| compound | space group | case | method | result |
|---|---|---|---|---|
| InTaSe2(11-20) surface | P-6m2, hexagonal | 5.1 Å thick film | SevenNet-l3i5 (machine-learned potential) | surface formation energy 0.66 J/m2 |
| zinc-blende indium bismuthide(110) surface | - | 7.1 Å thick film | PBEsol | vacuum work function 4.24 eV |
| AlCo8Ta3 | C2/m, monoclinic | - | PBEsol | formation energy from the elements -0.31 eV/atom |
| TiInF4 | P-43m, cubic | - | PBEsol | a 5.077 Å; crystallographic density D_x 3.028 g/cc; average nearest-neighbor distance ⟨d_NN⟩ 1.972 Å; shortest interatomic distance 1.859 Å |